Simulation summary

Compound, Space group, Case, Functional, Remark, Result
HCOOH* dissociation to HCOO* and H* on the Ir(111) surface with 1.9 preadsorbed EtCp ligands per nm², -, 1.61 nm² cell, harmonic transition-state theory on optB88-vdW//rev-vdW-DF2, the same calculation in rev-vdW-DF2 missed its lab check on clean surfaces' barriers; any barrier to entering the layer is left out, "log10 of the reactive sticking probability at 300 °C, assuming no blocking by the layer 0.0"
Cl substituting for Si at the coincidence interface of Pnma NiSi(010) with Ta-terminated WC-type TaN(0001), -, "substituting on the most open Si site, one solute atom per 1.42 nm², matched at 5:19 surface cells, rotated by 7.4°, TaN strained by 3.5% and -3%", DFT-r2SCAN, "not checked against measurements; an idealized interface, with no sites tried inside the TaN", "solute segregation energy, referenced to a substitutional site in bulk NiSi (negative values favour segregation) -1.39 eV"
ZrSi2, Cmcm, "vacancy-assisted Zn migration, on Si's site, paired with a vacancy of Si, axes c < a < b", optB86b-vdW on r2SCAN geometries, not checked against measurements, binding energy of the solute–vacancy pair (positive values mean binding) -0.13 eV
amorphous phase of In-Ga-Zn-O with 4:1:1 cation stoichiometry, -, "O atom (neighbours Ga at 1.85 Å (which has 4 O), Zn at 1.92 Å (5 O), In at 2.17 Å (6 O)), defect-free, quenched sample 6", HSE06 ΔSCF on r2SCAN geometries, not checked against measurements; a learned potential made the glass, O 1s binding energy relative to the average for oxygen in the defect-free film 0.36 eV
MoCl5 on the bare (110) surface of rutile TiO2, -, "coverage 0.87 per nm², reacted: split into MoCl3 (on O and Ti) and 2 × Cl (on Ti), 2 Mo-Cl bonds opened", rev-vdW-DF2//r2SCAN+rVV10, not checked against measurements; depends on the slab's thickness; other products may be lower, reactive adsorption energy E_ads vs. gas-phase adsorbate (more negative = stronger binding) -2.61 eV
HfZrO4, Pc, "C on O's site next to Sr on Hf's site, polar orthorhombic phase, Hf and Zr in alternate (001) planes, charge +1, spin 1/2, on the O site with 2 Hf and 2 Zr at a mean 2.19 Å, about C1 symmetry, nucleus: O with 1 C at 1.39 Å, 2 Hf at 2.18 to 2.34 Å and 1 Zr at 2.31 Å, 1.39 Å from the atom with the most spin", r2SCAN on HSE06 geometries, this charge is never the stable one; in a test radical the isotropic part was over 25% off the all-electron value, isotropic ¹⁷O hyperfine constant A_iso -19.1 MHz; ¹⁷O anisotropic HFCC A_aniso (A∥ = A_iso + 2A_aniso) -13.9 MHz
C-type Y2O3, -, "N substitutional on O complexed with a N substitutional on O (N_O–N_O), in its lowest form at each charge", DFT-HSE06, the supercell may bias an open shell's anisotropy; not checked against measurements, "minimum eigenvalue of the elastic dipole tensor P(q = +2), electron chemical potential at the VBM (positive for a defect that expands the host) 0.7 eV; elastic dipole tensor, middle principal component, q = +2, EF at VBM, positive if the defect expands the lattice 6.7 eV; largest principal value of the elastic dipole tensor in charge state +2 with the Fermi level at the VBM (positive for lattice expansion) 11.6 eV"
decomposition of SiH2Cl2* to SiH2Cl* + Cl* over silicon-terminated TaSi2(10-12) with preadsorbed fluorine (15.7 atoms/nm²), -, 1.53 nm² cell, r2SCAN+rVV10//rev-vdW-DF2, "the same calculation in rev-vdW-DF2 missed its lab check on clean surfaces' barriers; the surface itself rearranges; the layer rearranges into a lower form than its reference; it may split as it lands; the layer has a lower arrangement that the search missed; counts from the reactant's rearranged layer; the top may be too high, as its layer is in a higher form than the reactant's; the search may have missed a lower arrangement of the layer; may include a further rebuilding of the surface", forward activation barrier from the adsorbed reactant 3.20 eV
bare monoclinic HfO2(001), -, "ordered monolayer of the thiol C6HF5S (R-SH → RS* + H*, R = pentafluorophenyl, H* on a surface anion), 1.9 molecules per nm², 1 per cell", rev-vdW-DF2, this kind of calculation missed its lab check; such tilts were far too large; the reference surface relaxed to a lower form, chain tilt θt away from the perpendicular to the surface 60 deg
"InAs:Y (F-43m, N_Y = 2.8×10²⁰ cm⁻³, 1.56% of In sites)", -, "periodic array of neutral dopants, at the undoped r2SCAN+rVV10 lattice, no spin-orbit coupling", DFT-r2SCAN, the same calculation in HSE06 missed its lab check, calculated ΔEg on doping (host-like band edges) 0.075 eV
diamond cubic Si, Fd-3m, "As on Si's site next to S on Si's site, charge 0, spin 1/2, about Cs symmetry, nucleus: Si with 1 S at 2.28 Å and 3 Si at 2.33 to 2.36 Å, 3.95 Å from the atom with the most spin", r2SCAN on HSE06 geometries, the cell is far too small for this state, local spin population from Voronoi analysis 0.080 electrons
4H-SiC, P63mc, "S on C's site next to interstitial C, 4H polytype, charge +1, spin 1/2, on the hexagonal site of C, about C1 symmetry, nucleus: S with 4 Si at 2.14 to 2.20 Å, part of the defect, 2.68 Å from the atom with the most spin", r2SCAN on HSE06 geometries, -, ³³S nuclear quadrupole coupling constant 4.72 MHz; local spin population from Voronoi analysis 0.021 electrons
amorphous oxide of In and Zn in the atomic ratio 1:2, -, "In atom (with a share of the trapped electrons; neighbours O at 2.21, 2.24, 2.31 and 2.33 Å; nearest metal In at 3.16 Å; 3.2 Å from the defect) at interstitial H (charge -1; as a hydroxyl; nearest metals Zn at 2.2 Å, Zn at 2.4 Å, Zn at 2.5 Å, Zn at 2.5 Å and Zn at 2.6 Å)", LAK ΔSCF on r2SCAN geometries, "not checked against measurements; a learned potential made the glass; it may ionize in a larger cell; metals trap two of the electrons, and in HSE06 such forms are almost never as stable as charge +1; includes a lasting rearrangement of the glass; without the cell's charged background, about 0.2 eV higher per unit of positive charge", In 3d binding energy relative to the average for indium in the defect-free film -0.62 eV
MoC, P-6m2, "Hf on Mo's site, rich limits set by the pure elements or spontaneous vacancies, ignoring other compounds", optB86b-vdW on r2SCAN geometries, not checked against measurements, "solution energy of Hf under Mo-rich conditions, relative to bulk Hf 0.52 eV; solution energy of Hf under C-rich conditions, relative to bulk Hf 0.07 eV"
sublimation 1/2 In2(dmae)2(Me)4(s) → InC6H16NO(g), -, "molecular crystal, space group Pna21", r2SCAN+rVV10//rev-vdW-DF2, the same calculation in rev-vdW-DF2 missed its lab check on differences between like compounds, sublimation energy excluding zero-point and thermal contributions 142.6 kJ/mol; sublimation enthalpy ΔH_sub at 298 K 137.2 kJ/mol
AlN, -, "As substitutional on N (As_N), net spin 1 μB at charge +1 and 0 μB at charge 0", HISS, such values missed their lab check, "ΔE_rel at q = +1, initial geometry q = 0 0.82 eV; Huang–Rhys factor in charge state +1, starting from the geometry of charge state 0 16; effective mode energy in charge state +1, one-dimensional +1/0 configuration coordinate 42 meV; ΔE_rel at q = 0, initial geometry q = +1 0.96 eV; Huang–Rhys factor in charge state 0, starting from the geometry of charge state +1 16; effective mode energy in charge state 0, one-dimensional +1/0 configuration coordinate 53 meV"